* BaPd2In (Pnma): r²SCAN enthalpy of formation -0.66 eV per atom
* CuGePS (R3m): r²SCAN mean atomic volume 18.7 Å³ per atom
* K24Ag7RhF48 (P-1): r²SCAN G 15 GPa, Young's modulus E 40 GPa
* ZrNbC2 (R-3m, #166), P in an interstitial position: r²SCAN (remark: with one C atom pushed out of its site) E_bind (single P interstitial) -4.48 eV, relaxation volume of one P interstitial 20.6 Å³
* MnAl6Si2 (P-62m, #189): r²SCAN bulk elastic modulus 92 GPa
* Hf6GaSb2 (P-62m, #189): r²SCAN enthalpy of formation -0.58 eV per atom
* Tb4As3Se (I4/mmm, #139): r2SCAN+rVV10 (remark: 4f moments left out) net spin moment 0.00 μ_B/atom
* Dy3Al (P63/mmc, #194): r²SCAN mass per unit volume 8.11 g/cm^3, signed distance to the hull of all other phases (positive above) 11 meV atom⁻¹, electronic DOS g(EF) 0.94 per eV per atom